crystal, symmetry, case, functional, result
Ta-Zn-Al compound TaZnAl₂, P4/mmm, "Sn on the Ta site, 1/8 substitution", GGA-PBEsol, density of states within about 0.4 eV of the Fermi energy 0.411 states/eV per atom
Ta₄ZnGaC₂ (tantalum zinc gallium carbide), P6̄m2, -, r²SCAN, density of states within about 0.4 eV of the Fermi energy 0.351 states/eV per atom
Mn-Fe-Pt-Ni compound MnFe₂Pt₂Ni₅, P4mm, -, GGA-PBEsol, density of states within about 0.4 eV of the Fermi energy 1.230 states/eV per atom; degree of spin polarisation around EF -25.95 %; max. atomic spin moment ms 3.236 Bohr magnetons
Ba-Ca compound Ba₂Ca₇, P3̄1m, "Hf on the Ca site (next to 6 Ba and 6 Ca), x_Hf = 14.3%", rSCAN, density of states within about 0.4 eV of the Fermi energy 1.486 states/eV per atom
Ag₂CuSnSe₄ (silver copper tin selenide), I4̄2m, "neutral Cu on the Ag site, periodic cell with 32 atoms", HISS, density of states within about 0.4 eV of the Fermi energy 0.423 states/eV per atom
Hf₂Nb₁₆C₁₅ (hafnium niobium carbide), P1, distant dopant pair, GGA-PBEsol, density of states within about 0.4 eV of the Fermi energy 0.306 states/eV per atom
Pd-Cu-Bi compound Pd₉CuBi₂, P4/mmm, "neutral Bi vacancy, periodic cell with 24 atoms", r²SCAN+SOC, density of states within about 0.4 eV of the Fermi energy 0.837 states/eV per atom
Ti2Nb8Ge3Si3, P1, "neutral Ge-on-Nb antisite (site 2 of 4), 32-atom cell", GGA-PBEsol, density of states within about 0.4 eV of the Fermi energy 0.638 states/eV per atom
AgInSe2, R-3m, "Zn substituting for In, 25% Zn", GGA-PBEsol, density of states within about 0.4 eV of the Fermi energy 0.373 states/eV per atom
Y₂Pt₄Al₃Ge (yttrium platinum aluminum germanide), P4̄m2, "neutral Y vacancy, periodic cell with 30 atoms", MS1, density of states within about 0.4 eV of the Fermi energy 0.454 states/eV per atom
W-Al compound WAl₅, P6₃22, "Mg on the W site, 1/8 substitution", HSE06, density of states within about 0.4 eV of the Fermi energy 0.213 states/eV per atom
Ni-Au-Cu-Sn compound NiAu₄Cu₃Sn₄, Pmmm, "neutral native Sn interstitial, periodic cell with 24 atoms", SG4, density of states within about 0.4 eV of the Fermi energy 0.376 states/eV per atom
Ir₃CoSi₂ (iridium cobalt silicide), Pmc2₁, -, HSEsol, density of states within about 0.4 eV of the Fermi energy 0.342 states/eV per atom; degree of spin polarisation around EF 20.39 %; max. atomic spin moment ms 1.534 Bohr magnetons
Y-Zn-Al compound YZnAl, P6̄2m, -, r²SCAN, density of states within about 0.4 eV of the Fermi energy 0.408 states/eV per atom
Yb2Au2Pb, P4/mbm, "Sn substituting for Pb, 1 in 6", SG4, density of states within about 0.4 eV of the Fermi energy 0.430 states/eV per atom
Ti₃Hf₂C₂N₃, R3̄m, "Sn on the Hf site, 1/8 substitution", SCAN+rVV10, density of states within about 0.4 eV of the Fermi energy 0.325 states/eV per atom